compound; space group; theory; net magnetic moment μ [μ_B/atom]
titanium niobium boride (TiNbB3); Cmcm, no. 63; DFT-r2SCAN; 0.00